Computed values

Q: What does HSE06@PBE give for AlLiO2 (R3m, rhombohedral)?
A: The calculated lowest direct bandgap is 7.062 eV.

Task: estimate the GGA-PBEsol result for Mg5O6Zn (C2/m, monoclinic) (under biaxial strain of +1.2% in the (001) plane).
Answer: calculated lowest direct bandgap 3.439 eV

Q: What does GGA-PBEsol give for Na3Nb2O9Ta (Cm, monoclinic)?
A: The calculated lowest direct bandgap is 2.465 eV.

Task: estimate the HSEsol result for a two-dimensional (2D) nanosheet of Pt2S3Se3Ti (remark: doubtful: the step to a band edge, which was taken from another method's bands, may not hold here).
Answer: calculated lowest direct bandgap 0.625 eV